{"compound": "a-SiO2 with surface Si–CH3 groups (4.1 nm⁻²)", "system": "one impact of a neutral 25 eV H atom, incident normal to the surface, aimed at a point 0.1 Å from the highest Si atom, on a line 1.28 Å from H 1.7 Å above the top and 1.40 Å from C 0.8 Å above the top, slab at 0 K, depths below the host's highest atom, with negative values above it", "method": "r²SCAN molecular dynamics", "remark": "the pseudopotentials make the closest collision's repulsion too low; one trajectory, not a mean; a learned potential made the glass", "kinetic energy of the projectile (at 5.8 fs) [eV]": 12.40, "kinetic energy of the projectile (at 6.4 fs) [eV]": 0.82, "kinetic energy of the projectile (at 7.5 fs) [eV]": 17.67, "kinetic energy of the projectile (at 8.5 fs) [eV]": 21.06, "kinetic energy of the projectile (at 10.5 fs) [eV]": 22.07, "kinetic energy of the projectile (at 11.5 fs) [eV]": 22.09}